We ran ωB97M-V//ωB97X-D3(BJ) on the gas-phase reaction GeCl4 + (CH3)2NNH2 → GeCl3NHN(CH3)2 + HCl (remark: this method missed its lab check on activation energies) and found that its ΔH‡ (298 K, singlet path, vs. separated reactants) is 55.7 kJ/mol.
We ran HSE06 on r2SCAN geometries on an O atom (bonded to 3 Ga at 1.86 to 1.90 Å) (the highest in coupling of 3 such) in amorphous GaZnO_x (Ga/Zn = 5/1) (defect-free, melt-quenched sample 7) (remark: such values missed their lab check; a learned potential made the glass) and found that its electric quadrupole coupling constant C_Q of the O-17 nucleus is 6.47 MHz.
We ran r²SCAN on an O atom (bonded to 3 Ga; 2.61 Å from the defect) at interstitial H (charge -1; as H on metal; nearest metals Zn at 1.7 Å, Ga at 1.7 Å, Zn at 2.7 Å, Zn at 3.0 Å and Zn at 3.1 Å) in amorphous Ga-Zn oxide (Ga:Zn = 1:2) (remark: such values missed their lab check; a learned potential made the glass; usually not the lowest form at this charge) and found that its electric quadrupole coupling constant C_Q of the O-17 nucleus is 5.20 MHz and its electric-field-gradient (EFG) asymmetry η is 0.69.
When one impact of a neutral 50 eV Ar atom on α-quartz SiO2(0001) (9.7 geminal silanols per nm²) with 9.7 OH per nm² replaced by F (normal-incidence trajectory, lateral offset 1.19 Å from F (1.3 Å above top) and 1.39 Å from Si (at top), T = 0 K) is calculated with r2SCAN+rVV10 on r2SCAN geometries (remark: not checked against measurements; one trajectory, not a mean), the net energy change of the relaxed slab plus any departed species at rest, relative to the pristine slab and the free projectile is 4.00 eV.
We ran HSE06 on a defect pair of substitutional Sn on the Ga site and substitutional Mn on the Ga site (SnGa–MnGa) in gallium nitride (charge +1, spin 2, about C1 symmetry, nucleus: Ga with 4 N at 1.94 to 1.95 Å, 3.18 Å from the atom with the most spin) (remark: the sign means little, as η is near 1) and found that its ⁶⁹Ga quadrupole coupling constant is -4.43 MHz and its EFG asymmetry (Vxx − Vyy)/Vzz is 0.93.
We ran harmonic transition-state theory on optB88-vdW//rev-vdW-DF2 on CCCC(CF2)O* → CCCC(CF)O* + F* on Al/Cu-terminated η2-CuAl(001) (axes b < c < a) (remark: the same calculation in rev-vdW-DF2 missed its lab check on barriers; the surface itself rearranges; the saddle has no imaginary mode on a rigid slab; the saddle is mainly another motion than the bond's breaking) and found that its log10 kb (s⁻¹ per site, unit coverages) at 300 °C is -6.4.
We ran optB88-vdW//rev-vdW-DF2 on the reaction H2* → 2 H* on Si-terminated NiSi2(111) precovered with 7.8 H per nm² (1.15 nm² cell) (remark: not checked against measurements) and found that its reaction energy at infinite separation of the adsorbed species is 0.32 eV.
When an O atom (bonded to 4 Zn; 1.91 Å from the defect) at interstitial H (charge +1; as a hydroxyl; nearest metals Zn at 2.4 Å, Zn at 2.5 Å, Zn at 2.6 Å, Zn at 2.8 Å and Zn at 2.8 Å) in amorphous GaZnO_x (Ga/Zn = 1/5) is calculated with LAK on r2SCAN geometries (remark: such values missed their lab check; a learned potential made the glass), the electric quadrupole coupling constant C_Q of the O-17 nucleus is 4.04 MHz.